First-principles data

* LiMg7 in P-6m2, Zr substituting for Li, 16.7% Zr: DFT-PBE (remark: doubtful: differences from other cells or methods may come from unequal k-meshes, smearings or other settings) density of states within about 0.4 eV of the Fermi level 0.460 states/eV per atom
* δ-titanium mononitride, O dopant on a N site, 1 in 16: PBE+U density of states within about 0.4 eV of the Fermi level 0.386 states/eV per atom
* tetragonal Sc2CN in P4/mmm: DFT-r2SCAN density of states within about 0.4 eV of the Fermi level 0.410 states/eV per atom
* A15 V3Al, Pb dopant on an Al site, 1 in 8: DFT-PBEsol (remark: doubtful) density of states within about 0.4 eV of the Fermi level 1.416 states/eV per atom, net spin moment of the cell 0.003 μB